First-principles data

a fit to the RPA's screening (on r2SCAN's bands) gives K2Mg2Be3F12 in P213 a screening parameter μ of 1.45 Å⁻¹. a fit to the RPA's screening (on r2SCAN's bands) predicts that spinel ZnGa2O4 in Fd-3m has a screening parameter μ of 1.49 Å⁻¹. a fit to the RPA's screening (on r2SCAN's bands) predicts that CaCd3O4 in Cmmm, #65 has a screening parameter μ of 1.43 Å⁻¹. a fit to the RPA's screening (on r2SCAN's bands) gives pyrite-type GeN2 a screening parameter μ of 1.55 Å⁻¹. a fit to the RPA's screening (on r2SCAN's bands) gives karrooite (MgTi2O5) in Cmcm a screening parameter μ of 1.37 Å⁻¹. a fit to the RPA's screening (on r2SCAN's bands) gives ScIn3S6 in I41/amd, #141 a screening parameter μ of 1.24 Å⁻¹. a fit to the RPA's screening (on r2SCAN's bands) predicts that Ga4GeSb2Se in I-42m has a screening parameter μ of 1.16 Å⁻¹. a fit to the RPA's screening (on r2SCAN's bands) gives Sr6YSc(BO3)6 in R-3, #148 a screening parameter μ of 1.43 Å⁻¹. a fit to the RPA's screening (on r2SCAN's bands) gives P4S5 in P21, #4 a screening parameter μ of 1.24 Å⁻¹. a fit to the RPA's screening (on r2SCAN's bands) predicts that CuMg2InS4 in I-42m, #121 has a screening parameter μ of 1.22 Å⁻¹. a fit to the RPA's screening (on r2SCAN's bands) gives HgZn2S3 in Cc, #9 a screening parameter μ of 1.26 Å⁻¹. a fit to the RPA's screening (on r2SCAN's bands) gives Rb2Se5 in P212121, #19 a screening parameter μ of 1.14 Å⁻¹. a fit to the RPA's screening (on r2SCAN's bands) predicts that BaTiTeO6 in P312 has a screening parameter μ of 1.36 Å⁻¹. a fit to the RPA's screening (on r2SCAN's bands) gives Cu3TaTe4 in P-43m a screening parameter μ of 1.24 Å⁻¹. a fit to the RPA's screening (on r2SCAN's bands) predicts that chalcopyrite CuBS2 has a screening parameter μ of 1.39 Å⁻¹. a fit to the RPA's screening (on r2SCAN's bands) gives Cu2MgGeSe4 in I-4, #82 a screening parameter μ of 1.19 Å⁻¹. a fit to the RPA's screening (on r2SCAN's bands) predicts that Zr3SiO8 in I-42m, #121 has a screening parameter μ of 1.49 Å⁻¹. a fit to the RPA's screening (on r2SCAN's bands) gives CaSc2O4 in Pnma, #62 a screening parameter μ of 1.46 Å⁻¹. a fit to the RPA's screening (on r2SCAN's bands) predicts that δ-SrSiO3 has a screening parameter μ of 1.40 Å⁻¹. a fit to the RPA's screening (on r2SCAN's bands) predicts that K2Mo3O10 in C2/c has a screening parameter μ of 1.32 Å⁻¹. a fit to the RPA's screening (on r2SCAN's bands) predicts that Li2Tl2GeTe4 in Fmm2, #42 has a screening parameter μ of 1.14 Å⁻¹. a fit to the RPA's screening (on r2SCAN's bands) gives MgAl10O16 in Cm, #8 a screening parameter μ of 1.46 Å⁻¹. a fit to the RPA's screening (on r2SCAN's bands) gives Ca3Ta2O8 in I41/a a screening parameter μ of 1.39 Å⁻¹. a fit to the RPA's screening (on r2SCAN's bands) predicts that LaVO4 in I41/a, #88 has a screening parameter μ of 1.41 Å⁻¹.